Calculated properties

Q: What does binary-encounter-Bethe (BEB) theory on G0W0 levels//ωB97X-D3(BJ) give for gaseous Ta(SH) (name: (sulfanyl)tantalum) (remark: not checked against measurements; a ground state's spin is unsure)?
A: The total electron-impact ionization cross section at 50 eV is 11.8 Å², the total electron-impact ionization cross section at 70 eV is 11.6 Å², the total electron-impact ionization cross section at 100 eV is 10.6 Å², the total electron-impact ionization cross section at 200 eV is 7.78 Å², the total electron-impact ionization cross section at 500 eV is 4.33 Å² and the total electron-impact ionization cross section at 1000 eV is 2.57 Å².

Task: estimate the binary-encounter-Bethe (BEB) theory on G0W0 levels//ωB97X-D3(BJ) result for gaseous Ta(NEt2) (name: (diethylamido)tantalum) (remark: not checked against measurements).
Answer: total electron-impact ionization cross section at 50 eV 21.7 Å², total electron-impact ionization cross section at 70 eV 22.1 Å², total electron-impact ionization cross section at 100 eV 20.9 Å², total electron-impact ionization cross section at 200 eV 16.0 Å², total electron-impact ionization cross section at 500 eV 9.21 Å² and total electron-impact ionization cross section at 1000 eV 5.54 Å²

Q: What does binary-encounter-Bethe (BEB) theory on Hartree-Fock orbitals with an ωB97M-V threshold give for gaseous Cr(C2H4)(CO)4 (name: tetracarbonyl(ethylene)chromium) (remark: not checked against measurements)?
A: The total electron-impact ionization cross section at 50 eV is 16.2 Å², the total electron-impact ionization cross section at 70 eV is 18.1 Å², the total electron-impact ionization cross section at 100 eV is 18.6 Å², the total electron-impact ionization cross section at 200 eV is 16.0 Å², the total electron-impact ionization cross section at 500 eV is 10.0 Å² and the total electron-impact ionization cross section at 1000 eV is 6.24 Å².

Task: estimate the binary-encounter-Bethe (BEB) theory on G0W0 levels//ωB97X-D3(BJ) result for gaseous Co(CO)(NO)(OH2) (name: aqua(carbonyl)(nitrosyl)cobalt) (remark: not checked against measurements; spin-contaminated).
Answer: total electron-impact ionization cross section at 50 eV 12.0 Å², total electron-impact ionization cross section at 70 eV 13.3 Å², total electron-impact ionization cross section at 100 eV 13.8 Å², total electron-impact ionization cross section at 200 eV 12.2 Å², total electron-impact ionization cross section at 500 eV 7.98 Å² and total electron-impact ionization cross section at 1000 eV 5.08 Å²

Q: What does binary-encounter-Bethe (BEB) theory on Hartree-Fock orbitals with an ωB97M-V threshold give for gaseous Hf(NiPr2)(OMe)3 (name: (diisopropylamido)trimethoxohafnium) (remark: not checked against measurements)?
A: The total electron-impact ionization cross section at 50 eV is 31.8 Å², the total electron-impact ionization cross section at 70 eV is 34.4 Å², the total electron-impact ionization cross section at 100 eV is 34.1 Å², the total electron-impact ionization cross section at 200 eV is 27.7 Å², the total electron-impact ionization cross section at 500 eV is 16.5 Å² and the total electron-impact ionization cross section at 1000 eV is 10.1 Å².

Task: estimate the binary-encounter-Bethe (BEB) theory on G0W0 levels//ωB97X-D3(BJ) result for gaseous TaCl2Br2 (name: dibromodichlorotantalum) (remark: not checked against measurements).
Answer: total electron-impact ionization cross section at 50 eV 19.4 Å², total electron-impact ionization cross section at 70 eV 19.8 Å², total electron-impact ionization cross section at 100 eV 18.7 Å², total electron-impact ionization cross section at 200 eV 14.2 Å², total electron-impact ionization cross section at 500 eV 8.08 Å² and total electron-impact ionization cross section at 1000 eV 4.83 Å²

Task: estimate the binary-encounter-Bethe (BEB) theory on G0W0 levels//ωB97X-D3(BJ) result for gaseous Mo(EtCp)H2 (name: (ethylcyclopentadienyl)dihydridomolybdenum) (remark: not checked against measurements).
Answer: total electron-impact ionization cross section at 50 eV 23.7 Å², total electron-impact ionization cross section at 70 eV 24.6 Å², total electron-impact ionization cross section at 100 eV 23.7 Å², total electron-impact ionization cross section at 200 eV 18.5 Å², total electron-impact ionization cross section at 500 eV 10.8 Å² and total electron-impact ionization cross section at 1000 eV 6.49 Å²

Task: estimate the binary-encounter-Bethe (BEB) theory on G0W0 levels//ωB97X-D3(BJ) result for gaseous ScMe2 (name: dimethylscandium) (remark: not checked against measurements).
Answer: total electron-impact ionization cross section at 50 eV 11.9 Å², total electron-impact ionization cross section at 70 eV 12.2 Å², total electron-impact ionization cross section at 100 eV 11.5 Å², total electron-impact ionization cross section at 200 eV 8.86 Å², total electron-impact ionization cross section at 500 eV 5.09 Å² and total electron-impact ionization cross section at 1000 eV 3.06 Å²

Task: estimate the binary-encounter-Bethe (BEB) theory on G0W0 levels//ωB97X-D3(BJ) result for gaseous RuMe3 (name: trimethylruthenium) (remark: not checked against measurements).
Answer: total electron-impact ionization cross section at 50 eV 17.4 Å², total electron-impact ionization cross section at 70 eV 18.0 Å², total electron-impact ionization cross section at 100 eV 17.3 Å², total electron-impact ionization cross section at 200 eV 13.6 Å², total electron-impact ionization cross section at 500 eV 7.94 Å² and total electron-impact ionization cross section at 1000 eV 4.80 Å²

Task: estimate the binary-encounter-Bethe (BEB) theory on Hartree-Fock orbitals with an ωB97M-V threshold result for gaseous Ti(NH2)3 (name: triamidotitanium) (remark: not checked against measurements).
Answer: total electron-impact ionization cross section at 50 eV 10.9 Å², total electron-impact ionization cross section at 70 eV 11.6 Å², total electron-impact ionization cross section at 100 eV 11.5 Å² and total electron-impact ionization cross section at 200 eV 9.35 Å²

Q: What does binary-encounter-Bethe (BEB) theory on G0W0 levels//ωB97X-D3(BJ) give for gaseous VCp(OH) (name: (cyclopentadienyl)(hydroxo)vanadium) (remark: not checked against measurements)?
A: The total electron-impact ionization cross section at 50 eV is 17.5 Å², the total electron-impact ionization cross section at 70 eV is 18.5 Å², the total electron-impact ionization cross section at 100 eV is 18.2 Å², the total electron-impact ionization cross section at 200 eV is 14.7 Å², the total electron-impact ionization cross section at 500 eV is 8.83 Å² and the total electron-impact ionization cross section at 1000 eV is 5.41 Å².

Q: What does binary-encounter-Bethe (BEB) theory on G0W0 levels//ωB97X-D3(BJ) give for gaseous IrCp(CO)(PF3) (name: carbonyl(cyclopentadienyl)(trifluorophosphine)iridium) (remark: not checked against measurements)?
A: The total electron-impact ionization cross section at 50 eV is 24.9 Å², the total electron-impact ionization cross section at 70 eV is 26.9 Å², the total electron-impact ionization cross section at 100 eV is 26.8 Å², the total electron-impact ionization cross section at 200 eV is 22.2 Å², the total electron-impact ionization cross section at 500 eV is 13.5 Å² and the total electron-impact ionization cross section at 1000 eV is 8.35 Å².